Simulation summary

Within harmonic transition-state theory on RPBE//rev-vdW-DF2, CHCHCHCHCHCHCHC* dissociation into CHCHCHCH* and CHCHCHC* on the Al-terminated θ-CuAl2(001) surface is found to have a log10 of the forward rate constant in s⁻¹ at 200 °C of -1.8, a log10 of the forward rate constant in s⁻¹ at 300 °C of 0.9, a log10 of the forward rate constant in s⁻¹ at 400 °C of 2.8 and a log10 of the reverse rate constant in s⁻¹ at 300 °C, per site at unit coverages of 5.0.

A surface O atom (bonded to 3 Ru, and to Hf of the adsorbate; 0.1 Å above the adsorbate-free surface's top heavy atom) beside intact adsorbed HfCp(NMe2)3 on Ru(0001), with a quarter layer of O in hcp hollows (2×2) (coverage 0.99 per nm²) was studied in r²SCAN ΔSCF on r²SCAN+rVV10 geometries (remark: its lab check passed, but had no case like this), where its O 1s core-level binding energy (CLBE, Fermi-level reference, aligned to one measured peak) equals 530.63 eV.

a regular Ga-O bond near the interface of amorphous HfO2 on amorphous InGaZnO4 (1.4 Å into the amorphous InGaZnO4 from interface 2, total charge 0, reaction: among the atoms of Ga-O + H2, a step that breaks Ga-O and H-H and forms Ga-O, In-H, Zn-O and O-H) was studied in DFT (r2SCAN) (remark: one path at one site in one model; not checked against measurements), where its reaction energy, ΔE equals -0.11 eV.

Within transition-state theory on HSE06-D3(BJ)//r²SCAN+rVV10, the reaction Cl* + H* → HCl(g) (recombinative desorption) at the two atoms of one dimer (Ge-Cl and Ge-H) on otherwise clean Ge(001)-2×1 (2.56 nm² cell) (remark: r2SCAN+rVV10 missed its lab check on barriers; the products lie above the transition state) is found to have a log₁₀ of the first-order rate constant for barrier crossing at 300 °C, in s⁻¹ of -0.8, a log₁₀ of the first-order rate constant for barrier crossing at 400 °C, in s⁻¹ of 1.3 and a log₁₀ of the first-order rate constant for barrier crossing at 500 °C, in s⁻¹ of 2.8.

Vanadium substituting for yttrium in cubic yttrium sesquioxide (Ia-3) (on the 24d site with 6 O neighbours at a mean 2.28 Å) was studied in hybrid DFT (HSE06), where its shortest V–O bond length, q = +2 equals 1.74 Å, its V off-site displacement, q = +2 equals 0.24 Å, its shortest V–O bond length, q = +1 equals 1.87 Å, its V off-site displacement, q = +1 equals 0.07 Å, its shortest V–O bond length, q = -1 equals 2.23 Å and its V off-site displacement, q = -1 equals 0.05 Å.

Within ωB97X-D3(BJ), the gas-phase reaction HF + Si(NH2)3 → H + SiF(NH2)3 (second reactant: a molecular model of a K centre, which is a threefold Si with an unpaired electron; surface modeled: silicon nitride) is found to have a change in entropy from reactants to products at 298 K and 1 bar of -48.6 J/(mol K) and a zero-point vibrational energy contribution to the heat of reaction of -12.3 kJ/mol.

the aqueous cleavage of the V-O bond of VO(OH)2-OVO(OH)2 (a cluster model of V2O5) by water (3 further explicit waters, in pure water, hydrolysis) was studied in LC-ωPBE-D3(BJ)/SMD//B3LYP-D4 (remark: this method missed its lab check; includes the metal's uptake of water; the metal may hold too few waters; forms with a further bridge, which can be much lower, were left out), where its relative Gibbs energy of the pre-reactive complex (25 °C, separated reactants as zero) equals 24.1 kJ/mol, its relative Gibbs free energy of the V–O cleavage TS at 25 °C (separated reactants = 0) equals 65.1 kJ/mol and its G(product complex) − G(separated reactants) at 25 °C equals 38.9 kJ/mol.

Within optB88-vdW//rev-vdW-DF2, the reaction SiH2Br* → SiH2* + Br* on Si-terminated ZrSi2(021) (axes c < a < b) (remark: not checked against measurements) is found to have a reaction energy with each species adsorbed separately of -0.60 eV.

Within r²SCAN+rVV10, wurtzite GaN with Sc on 33.3% of the cation sites ((0001) film at 0% biaxial strain, one quasi-random Ga32Sc16N48 cell, uniform polarization reversal through the layered hexagonal structure) (remark: not checked against measurements) is found to have a polarization reversal barrier of 319.8 meV per formula unit and an E_reversed − E_initial (dopants fixed in place) of 0.6 meV per formula unit.

AlH(CH3)2* → Al(CH3)2* + H* on Al-precovered Al/Ni-terminated NiAl(110) (12.8 Al/nm²) (0.94 nm² cell) was studied in harmonic transition-state theory on RPBE//rev-vdW-DF2 (remark: an adsorbed state may be short-lived; the surface itself rearranges), where its log10 of the reverse rate constant in s⁻¹ at 300 °C, per site at unit coverages equals 13.1.

gaseous SiI⁻ (triplet, anion of: iodosilylidyne radical) was studied in ωB97X-D3(BJ), where its Si–I distance equals 2.600 Å.

Within DFT (r2SCAN), a Ga atom (neighbours O at 1.83, 1.86 and 1.88 Å; nearest metal Ga at 3.12 Å; 1.86 Å from the defect) with the most spin in its sphere at an O vacancy (charge +1; the missing O was bonded to 3 Ga; nearest metals Ga at 1.9 Å, Ga at 2.1 Å, Ga at 2.4 Å, Ga at 2.8 Å and Zn at 3.1 Å) in amorphous Ga-Zn-O with Ga:Zn = 2:1 (remark: not checked against measurements; a learned potential made the glass; this method's Ga and In couplings were 30 to 70% too small in two measured radicals; the isotropic part lacks core polarization; this form is never the stable one in HSE06) is found to have a ⁶⁹Ga isotropic hyperfine coupling constant of 1789 MHz, a smallest-magnitude ⁶⁹Ga A-tensor principal value of 1729 MHz, a ⁶⁹Ga hyperfine principal value (intermediate in magnitude) of 1729 MHz and a ⁶⁹Ga HFC tensor principal value of greatest magnitude of 1910 MHz.

Within transition-state theory on r²SCAN+rVV10, the reaction Si-H + HCl → Si-Cl + H2 of one molecule with one Si-H bond in hydrogenated amorphous SiCN with 39 atomic percent hydrogen (simulated as Si36N22C28H54) (at one 1.5 Å bond picked as typical, with the attacked Si bonded to 1 H, 1 N and 2 C, and the leaving H to 1 Si) (remark: not checked against measurements; the glass is a bond-switching model; no tunnelling or back reaction) is found to have a log10 of the pre-exponential factor in s⁻¹ at 900 °C, including the zero-point contribution of 12.4.

the surface reaction CH2C(O)O_ads → CH2_ads + CO2_ads over Co(0001) was studied in optB88-vdW//rev-vdW-DF2 (remark: not checked against measurements), where its reaction energy with each species adsorbed separately equals 0.31 eV.

Within scalar-relativistic Hartree-Fock, a pair of neutral Mg and Sr atoms in vacuum (lowest electronic state found, spin-unrestricted) (remark: unlike r2SCAN's) is found to have a N↑ − N↓ at 2.4 Å separation of 0.00, a N↑ − N↓ at 2.6 Å separation of 0.00 and a N↑ − N↓ at 2.8 Å separation of 0.00.

One impact of a neutral 6.8 eV Xe atom on bare Pt(111) surface (incident at 45° from the normal, on a line that passes 1.69 Å from Pt at the top and 0.41 Å from Pt at the top, slab at 0 K, depths below the host's highest atom, negative above it) was studied in r²SCAN molecular dynamics (remark: one trajectory, not a mean), where its potential energy change ΔV at 1.3 fs along the trajectory equals -0.07 eV, its potential energy change ΔV at 24 fs along the trajectory equals -0.10 eV, its potential energy change ΔV at 44.4 fs along the trajectory equals -0.11 eV, its potential energy change ΔV at 64.8 fs along the trajectory equals -0.01 eV, its potential energy change ΔV at 85.6 fs along the trajectory equals 0.66 eV and its potential energy change ΔV at 104 fs along the trajectory equals 2.12 eV.